First-principles data

* layered hexagonal (held flat) Al0.75Sc0.25N with Hf on 6.25% of the cation sites and compensating vacancies on 2.08% of the cation sites, clamped to the wurtzite phase's (0001) plane at -1% biaxial strain, one quasi-random Al32Sc12Hf3N48 cell: DFT-r2SCAN (remark: not checked against measurements) lattice constant a 3.244 Å, lattice constant c 4.571 Å
* isolated Mo adatom on Al(111) with 25% Si in the top layer: RPBE (remark: the same calculation in r2SCAN+rVV10 missed its lab check on metal adatoms; the adatom is metastable, as it's lower once it enters or rearranges the surface; the added element's arrangement is assumed) adsorption energy from the free atom (negative if bound) -3.966 eV
* amorphous SiO2 surface carrying 4.1 × 10¹⁴ OH/cm², band of the C-C stretch of CH2 bonded to C and Si (mixed with the C-C stretch of CH3 bonded to C; rock of CH3 bonded to C; one mode per cell) at the reacting site before the step O-H* + O-Si(nPr)Cl2* → (O)2Si(nPr)Cl* + HCl (earlier: Si(nPr)Cl3 binds at O-H and loses Cl as HCl), A_cell = 1.5 nm²: DFT-PBEsol (remark: not checked against measurements; one small patch, and a learned potential made the glass; rough, from few k-points) infrared intensity (per cell, summed over both in-plane directions) 26 km/mol
* the reaction SiH3CH3* → SiH2CH3* + H* on Si-terminated CoSi2(111) precovered with 1.8 PF3 per nm², 1.12 nm² cell: rev-vdW-DF2 (remark: this method missed its lab check on clean surfaces' barriers) activation barrier from the adsorbed reactant 0.47 eV, reverse activation barrier from the separately adsorbed products 1.26 eV, energy of the transition state less that on the clean surface, both relative to the gas 0.01 eV
* pristine AlN(10-10), O atom (bonded to C, and to Al of the surface; O-C 1.21 Å, O-surface Al 1.87 Å; one of 2 alike) of intact adsorbed Mo(CO)6, adsorption density 1.08 nm⁻²: PBEsol ΔSCF on r2SCAN+rVV10 geometries (remark: not checked against measurements; a bond of the surface opens) core-level O 1s binding-energy shift (relative to O bonded to C in gaseous hexacarbonylmolybdenum) -1.74 eV
* alpha-aluminium oxide, Fe interstitial, M_tot = 2 μ_B at q = +2, M_tot = 3 μ_B at q = +1, metastable state at q = +2: DFT-HSE06 (remark: a lower electronic state was found) mass-weighted displacement ΔQ between the charge states (+2/+1) 1.31 amu^½ Å, largest displacement of an atom between the charge states (+2/+1) 0.14 Å
* monoclinic hafnium dioxide, complex of W substituting for Hf and Zr substituting for Hf, charge 0, spin 1, about C1 symmetry, nucleus: Hf with 7 O at 2.04 to 2.24 Å, 3.4 Å from the atom with the most spin: DFT-HSE06 (remark: hardly checked against measurements for such a metal; the isotropic part lacks core polarization) isotropic ¹⁷⁷Hf hyperfine coupling a 6.04 MHz, axial ¹⁷⁷Hf hyperfine coupling b (A∥ = a + 2b) 0.23 MHz
* titanium disilicide (TiSi2) in Fddd, no. 70, molybdenum atoms randomly occupying titanium lattice sites, concentration 9% on the titanium sublattice, 2.9 per 100 sites overall: r2SCAN on PBEsol geometries rough share of the projected density of states at the Fermi level (on Ti) 76 %, rough share of the projected density of states at the Fermi level (on Si) 17 %, rough share of the projected density of states at the Fermi level (on Mo) 6 %
* B1 magnesia, complex of N substituting for O and Ti substituting for Mg, charge +1, atom: N with 1 Ti at 1.82 Å and 5 Mg at 2.15 to 2.23 Å, part of the defect: r2SCAN ΔSCF (remark: such values missed their lab check) core-level N 1s binding-energy shift (relative to N on O's site at charge -1) 2.71 eV, initial-state part of the N 1s shift (relative to N on O's site at charge -1) 3.08 eV, final-state (screening) part of the N 1s shift (relative to N on O's site at charge -1) -0.37 eV
* gaseous GaCl2(iPr-amd)⁻, doublet, anion of: dichloro(N,N'-diisopropylacetamidinato)gallium: ωB97X-D3(BJ) Hirshfeld charge on the Ga atom 0.23 e, least positive Hirshfeld charge on one Cl atom -0.40 e, most positive Hirshfeld charge on one Cl atom -0.38 e, Hirshfeld charge on the N,N'-diisopropylacetamidinato ligand -0.44 e, Hirshfeld spin population on the Ga atom 0.64, lowest Hirshfeld spin population on one Cl atom 0.07
* adsorbed V monomer on ML 1T-HfS2: r2SCAN+rVV10 (remark: this method missed its lab check on barriers; relaxed in another spin state, of nearly the same energy; may depend on the cell and k-mesh) hopping diffusion barrier in the easiest direction 0.751 eV
* gas-phase proton-transfer reaction Ta(CH3O)(CH3)2Cl2 + CH3OH → Ta(CH3O)2(CH3)Cl2 + CH4: transition-state theory with Eckart tunneling on PBE0-D3(BJ)//ωB97X-D3(BJ) (remark: the same calculation in ωB97M-V missed its lab check on rates) log10 of the rate constant in cm³ molecule⁻¹ s⁻¹ (100 °C, high-pressure limit) -17.6, log10 of the rate constant in cm³ molecule⁻¹ s⁻¹ (200 °C, high-pressure limit) -17.2, log10 of the rate constant in cm³ molecule⁻¹ s⁻¹ (300 °C, high-pressure limit) -16.8, log10 of the rate constant in cm³ molecule⁻¹ s⁻¹ (400 °C, high-pressure limit) -16.5
* H2O2 on the fully Si–H terminated Si(110) surface, coverage 0.80 per nm², reacted: split into 2 × OH (on Si), 1 O-O bond opened: HSE06-D3//r2SCAN+rVV10 (remark: not checked against measurements; other products may be lower) reactive adsorption energy from the gas (negative if exothermic) -4.20 eV
* intermediate II of the aqueous-phase hydrolysis of Si–O in Si(OH)2F–OSiH3 (SiO2 cluster), 2 further explicit waters, in pure water, associative path; at this point: adduct: ωB97M-V/SMD//B3LYP-D4 Si-O Wiberg bond order (bond to the leaving group) 0.48, intrinsic atomic orbital charge on the central Si 1.91 e, intrinsic atomic orbital charge on the leaving O -0.97 e
* 3C-silicon carbide in F-43m, no. 216, Au substituting for Si, 3C polytype, charge +1, spin 1, about C1 symmetry, nucleus: C with 3 Si at 1.86 to 1.90 Å and 1 Au at 2.10 Å, 3.46 Å from the atom with the most spin: r2SCAN on HSE06 geometries (remark: the ground state is unsure) net spin on the atom (in its Voronoi cell) 0.273 electrons
* pristine Mo(110) after an uptake of 4.8 S atoms nm⁻², recoil ejection of Mo from the surface, outward kick perpendicular to the surface on the Mo atom (10 Mo-Mo plus 1 Mo-S surface bonds, 1.83 Å below the top atom), 0.84 nm² supercell at 0 K, one trajectory after 7.765 eV recoil: r2SCAN molecular dynamics gain in potential energy (at 14.6 fs) 1.05 eV, gain in potential energy (at 27.32 fs) 1.99 eV, gain in potential energy (at 44.01 fs) 2.74 eV, gain in potential energy (at 62.56 fs) 3.73 eV, gain in potential energy (at 80.07 fs) 4.66 eV, gain in potential energy (at 104.26 fs) 5.54 eV
* aluminum substituting for hafnium near the interface of amorphous HfO2 on amorphous InGaZn4O7, 1.0 Å from interface 1 in a-HfO2, coordinated by 5 O: DFT-r2SCAN (remark: one site in one model; involves a charge at which the stack's own anions bond to each other; not converged with the cell's size; the same calculation in HSE06 missed its lab check) effective correlation energy U (charge 0) -0.38 eV
* a-In–Ga–Zn–O with cation ratio In:Ga:Zn = 2:3:1, O atom (bonded to 2 In, 1 Ga and 1 Zn; to 1 In, 2 Ga and 1 Zn without the defect; 1.94 Å from the defect) at an O vacancy (charge +2; the missing O was bonded to 2 In and 1 Ga; nearest metals In at 1.7 Å, Ga at 2.1 Å, In at 2.5 Å, Ga at 2.8 Å and Zn at 3.0 Å): DFT-r2SCAN (remark: such values missed their lab check; a learned potential made the glass; includes a lasting rearrangement of the glass) quadrupole coupling C_Q of ¹⁷O 3.89 MHz, field-gradient asymmetry η 0.42
* Ga2O3 in the amorphous phase, Ga atom (bonded to 4 O; 3.57 Å from the defect) at an O vacancy (charge +2; the missing O was bonded to 3 Ga; nearest metals Ga at 2.2 Å, Ga at 2.5 Å, Ga at 2.5 Å, Ga at 3.0 Å and Ga at 3.6 Å): DFT-r2SCAN (remark: such values missed their lab check; a learned potential made the glass) quadrupole coupling C_Q of ⁷¹Ga 19.2 MHz, field-gradient asymmetry η 0.89
* interstitial O atom near the interface of Al2SiO5 with GaN(0001), 1.3 Å into the GaN from interface 2, the N face, (000-1), of GaN against Al2SiO5, bonded to 4 Ga at charge +2, bonded to 3 Ga at charge -2: DFT-r2SCAN (remark: one site in one model; includes a wider rearrangement of the stack; the same calculation in HSE06 missed its lab check) transition level above valence band of GaN (0/-2) 1.96 eV
* dissociation of adsorbed Si2H6 into 2 adsorbed SiH3 on Ru(10-15) at a Si precoverage of 5.9 nm⁻², lateral cell area: 1.35 nm²: rev-vdW-DF2 (remark: this method missed its lab check on clean surfaces' barriers) reverse activation barrier from the separately adsorbed products 1.78 eV, energy of the transition state relative to the gas-phase reactant -3.15 eV
* amorphous GaZnO_x (Ga/Zn = 1/1), O atom (bonded to 1 Ga and 2 Zn at 1.82 to 1.93 Å), quenched sample no. 6, free of defects: DFT-r2SCAN (remark: such values missed their lab check; a learned potential made the glass) quadrupole coupling C_Q of ¹⁷O 4.95 MHz, field-gradient asymmetry η 0.82
* breaking of the Sc-O bond in a cluster model of Sc2O3, Sc(OH)2(H2O)-OSc(OH)2(H2O), on reaction with HF in the aqueous phase, microsolvated by 3 extra waters, 1 mol/L etchant, metal binds the entering ligand first: ωB97M-V/C-PCM//B3LYP-D4 (remark: this method missed its lab check; includes the metal's uptake of water; the metal may hold too few waters; forms with a further bridge, which can be much lower, were left out) Gibbs energy of the reactant complex relative to the separated reactants (25 °C) -114.7 kJ/mol, Gibbs energy of the first transition state relative to the separated reactants (Sc-F forms, 25 °C) -91.8 kJ/mol, Gibbs energy of the intermediate relative to the separated reactants (with the bond whole and a new group other than water on the metal, 25 °C) -151.6 kJ/mol, Gibbs energy of the second transition state relative to the separated reactants (Sc-O breaks, 25 °C) -113.3 kJ/mol
* cubic aluminum arsenide, Cr substituting for Al, charge state -1, 4 unpaired electrons: HSE06 (partly with r2SCAN force constants) + T-matrix (remark: not checked against measurements; the defect's scattering is probably a little low; a charged defect's resonance can depend on the cell's size; leaves out scattering by the defect's spin or reorientation; from a small supercell, whose images affect the defect strongly; the force constants are rough) lowest resonant phonon-scattering frequency (sharp or broad, from the scattering phase shifts) 1.3 THz